Calculated properties

r2SCAN+rVV10 gives Pd2Ba3As3 (space group Cmcm, no. 63) a calculated band gap of 0.00 eV.

r2SCAN+U predicts that TiMnLaSrO6 (space group P1, no. 1) has a calculated least direct gap of 1.33 eV.

r2SCAN+rVV10 predicts that C16H14N2O2S (space group P-1, no. 2) has an electrons per atom (filled shells, N 2p) of 3.6, a band centre from the valence band top (filled shells, N 2p) of -3.58 eV, an electrons per atom (filled shells, S 3p) of 3.9 and a band centre from the valence band top (filled shells, S 3p) of -2.71 eV.

DFT-r2SCAN predicts that Sc6GeSi2S3 (space group C2/m, no. 12) has a states at the Fermi level per eV per atom of its element (Sc 3d) of 0.29, a states at the Fermi level per eV per atom of its element (Ge 4s) of 0.001, a states at the Fermi level per eV per atom of its element (Ge 4p) of 0.29, a states at the Fermi level per eV per atom of its element (Si 3p) of 0.28 and a states at the Fermi level per eV per atom of its element (S 3p) of 0.045.

r2SCAN+rVV10 predicts that RuCs2Br6 (space group I4/mmm, no. 139) has a hole mass (in the ab plane) of 2.2 m_e.

DFT-r2SCAN gives Nb2GdK2RbO8 (space group P-3m1, no. 164) a quadrupole coupling size (K) of 2.52 MHz, a highest NQR line (K) of 1.26 MHz, a field gradient Vzz (Gd) of -7.04 ×10²¹ V/m², a field gradient's asymmetry (Gd) of 0.00, a quadrupole coupling size (Gd) of 216 MHz and a highest NQR line (Gd) of 108 MHz.

DFT-r2SCAN gives SrPd2Si2 (space group I4/mmm) a nearest neighbours (Pd–Si) of 2.48 Å and a nearest neighbours (Sr–Pd) of 3.29 Å.

r2SCAN+U gives MnKPO3F3 (space group P2_1/c, no. 14) a mean electron mass of 13.00 electron masses.

DFT-r2SCAN gives AlCu2TeSe2 (space group Cmc2_1, no. 36) a plasma frequency of 2.37 eV, a rms Fermi velocity of 3.07 ×10⁵ m/s, a resistivity times mean free path of 28.5 ×10⁻¹⁶ Ω m², a lowest plasma frequency of 1.92 eV, a highest plasma frequency of 2.86 eV and a resistivity times mean free path along best axis of 20.0 ×10⁻¹⁶ Ω m².

DFT-r2SCAN gives La6ZnIn (space group I4/mmm) a plasma frequency of 2.62 eV, a rms Fermi velocity of 3.47 ×10⁵ m/s, a resistivity times mean free path of 27.0 ×10⁻¹⁶ Ω m², a lowest plasma frequency of 1.34 eV, a highest plasma frequency of 3.06 eV and a resistivity times mean free path along best axis of 20.3 ×10⁻¹⁶ Ω m².

r2SCAN+rVV10 predicts that MoWTeS3 (space group P3m1, no. 156) has an electrons per atom (filled shells, Te 5p) of 4.0, a band centre from the Fermi level (filled shells, Te 5p) of -3.76 eV, an electrons per atom (filled shells, S 3p) of 4.3 and a band centre from the Fermi level (filled shells, S 3p) of -4.87 eV.

DFT-r2SCAN gives Ba2NiRh2 (space group Immm) a bulk modulus of 63 GPa.

DFT-r2SCAN gives BiPd2La (space group P6_3/mmc, no. 194) a colour CIELAB (L*) of 65, a colour CIELAB (a*) of -5, a colour CIELAB (b*) of -9 and a colour CIELAB (C*) of 10.

DFT-r2SCAN predicts that the Mössbauer hyperfine parameters of 99Ru in Ru3Nb2Ta (space group Pmma, no. 51) has a mean isomer shift against Ru metal of 0.01 mm/s.

DFT-r2SCAN gives Pu2AgLiSe4 (space group P2/m, no. 10) a hole mass (along b) of 0.20 m_e, a hole mass (along [101]) of 0.49 m_e and a hole mass (at 5° from [10−1]) of 17 m_e.

r2SCAN+rVV10 gives PbBi6PtI12 (space group R-3) a bulk over shear modulus of 1.92, a longitudinal sound speed of 1.92 km/s, a transverse sound speed of 1.06 km/s, a mean sound speed of 1.18 km/s, a Debye temperature of 103 K and a minimum lattice thermal conductivity of 0.19 W/(m K).